Q: What does DFT-r2SCAN give for Hf at the coincidence interface between Ru(0001) and β-Si3N4(0001) (energetically preferred site, 1.58 nm² of interface per solute atom, 25:3 surface cells matched at 30°, mismatch strain of 2.6% and 2.6% taken up by Si3N4) (remark: an idealized interface, with no sites tried inside the Si3N4)?
A: The shortest Hf–N interatomic distance involving the solute is 2.21 Å, the shortest Hf–Ru interatomic distance involving the solute is 2.61 Å, the shortest Hf–Si interatomic distance involving the solute is 2.74 Å, the Bader charge of solute Hf is 2.03 e and the site volume of the Hf solute from Voronoi tessellation is 14.0 Å³.